Al3 V1 (space group I4/mmm, #139), native vanadium interstitial, Al3Ti-type structure | r²SCAN (remark: this method missed its lab check on diffusion in compounds; a lower path may exist; uses lower magnetic states in which it wasn't relaxed) | migration barrier perpendicular to the c axis 1.17 eV | activation energy for diffusion in the basal plane (formation + migration), stoichiometric crystal at 300 °C 6.45 eV | migration energy along the c axis 2.03 eV | activation energy for diffusion along c (formation + migration), stoichiometric crystal at 300 °C 7.32 eV
B1 MgO, silver hopping between interstitial positions, path: the lowest for long-range travel, charge +1 | GGA-PBEsol (remark: not checked against measurements) | E_mig 0.09 eV
monoclinic HfO2 (space group P21/c), Ru migration by the interstitial mechanism, path: the lowest for long-range travel within one plane, charge +1 | r²SCAN (remark: not checked against measurements) | E_mig 3.21 eV | ΔVm (> 0 if the migration barrier rises under compression) 14.3 Å³
Al vacancy on Al-terminated D513 Ni2Al3(0001), most stable bulk-truncated termination | RPBE (remark: the same calculation in r2SCAN missed its lab check on pure metals' adatoms; this ideal face wouldn't be stable in equilibrium) | energy barrier to migration 1.11 eV | total activation energy of diffusion (E_form + E_mig), stoichiometric crystal at 300 °C 2.40 eV
rhodium adatom on the B20 RhSi(100) face terminated by both rhodium and silicon, most stable bulk-truncated termination | GGA-PBEsol (remark: the same calculation in r2SCAN missed its lab check on pure metals' adatoms; a lower path may exist) | migration barrier Em along the faster of two orthogonal in-plane axes 1.07 eV | activation energy of diffusion, formation plus migration (along the faster of two perpendicular surface axes, stoichiometric crystal at 300 °C) 2.35 eV | diffusion barrier along the slower of two orthogonal surface directions 1.66 eV | activation energy of diffusion, formation plus migration (along the slower of two perpendicular surface axes, stoichiometric crystal at 300 °C) 2.94 eV | migration barrier counted from the lowest metastable state on its path (along the slower of two perpendicular surface axes) 1.58 eV
CuAu-type In0.5Ga0.5As, carbon hopping between interstitial positions, an ordered alloy, path: the lowest for long-range travel within one plane, charge +2 | r²SCAN (remark: not checked against measurements) | E_mig 0.95 eV
w-AlN, antimony hopping between interstitial positions, path: the lowest for long-range travel within one plane, charge -1 | r²SCAN (remark: depends on the cell's size; not checked against measurements) | E_mig 2.42 eV
N1 Zr1 (space group Fm-3m, #225), manganese hopping between interstitial positions | RPBE on r²SCAN geometries (remark: not checked against measurements) | 3D migration barrier 0.41 eV | highest saddle-point energy along the Mn diffusion path relative to bulk Mn 6.95 eV
Mo2 N1 (space group I41/amd, #141), copper diffusing by the vacancy mechanism, Mo-site substitutional–vacancy pair, vacancy also on the Mo site | PBEsol on r²SCAN geometries (remark: not checked against measurements; the host's order may not be its lowest; the perfect host can distort, which makes this less sure; activation energies built on it missed their lab check) | 3D migration barrier 2.77 eV | highest saddle-point energy for solute jumps, relative to the most stable solute–vacancy pair 0.08 eV
Rh (space group Fm-3m), Hf migration by the vacancy mechanism, on Rh's site, paired with a vacancy of Rh | r²SCAN (remark: not checked against measurements) | 3D migration barrier 1.81 eV | highest saddle-point energy for solute jumps, relative to the most stable solute–vacancy pair 1.14 eV | vacancy–solute binding energy, positive for attraction 0.10 eV
the Zr adatom on Al/Zr-terminated CrB-type ZrAl(001), ideal cut | RPBE (remark: the same calculation in r2SCAN missed its lab check on pure metals' adatoms; its lowest form is Zr on Al's site plus Al adatom; a lower path may exist; uses lower magnetic states in which it wasn't relaxed; this ideal face wouldn't be stable in equilibrium) | diffusion barrier Em perpendicular to [100] 2.15 eV | transition-state energy above the lowest-lying metastable state on the migration path across [100] 1.70 eV | saddle-point energy Esp for jumps transverse to [100], measured from the unreconstructed defect 1.19 eV
Al8 Mo3 (space group C2/m, #12), V_Al, lattice parameter β = 101 deg | GGA-PBEsol (remark: the same calculation in r2SCAN missed its lab check on diffusion in compounds) | migration energy along a 1.03 eV | sum of defect formation energy and migration barrier along a, stoichiometric crystal at 300 °C 3.14 eV | b-axis migration barrier 0.64 eV | activation energy Q for diffusion ∥ b, defect formation energy plus migration barrier, stoichiometric compound at 300 °C 2.75 eV | migration barrier along the b axis relative to the lowest metastable state on the path 0.55 eV
TiB2 (space group P6/mmm), Ni migration by the vacancy mechanism, on Ti's site, paired with a vacancy of Ti | RPBE on r²SCAN geometries (remark: not checked against measurements; an upper bound; activation energies built on it missed their lab check) | activation energy for migration within the (001) plane 4.55 eV | upper bound on the barrier to 3D long-range migration, Em 8.22 eV | highest saddle-point energy for solute jumps, relative to the most stable solute–vacancy pair 1.38 eV
cubic Y2O3, sodium hopping between interstitial positions, path: the lowest for long-range travel, charge +1 | HSE (remark: not checked against measurements) | E_mig 1.13 eV
Al1 N2 Ti1 (space group I41/amd, #141), tungsten hopping between interstitial positions, chemically ordered alloy | RPBE on r²SCAN geometries (remark: not checked against measurements) | migration energy along [100] 1.79 eV | highest saddle-point energy along the W diffusion path relative to bulk W 11.62 eV | ΔE (true interstitial − most stable form, on a host atom's site) 1.44 eV | migration barrier for purely interstitial diffusion, without occupying a host lattice site 1.32 eV
diffusion of the Si vacancy along the (113) twin boundary in C54 TiSi2, a, b, c in order of increasing length | r²SCAN (remark: not checked against measurements) | migration energy along [1-10] 0.30 eV | in-plane diffusion barrier normal to [1-10] 0.68 eV | minimum migration barrier over directions, relative to the bulk value -0.09 eV | migration barrier in the easiest direction minus the bulk's, plus the segregation energy -1.89 eV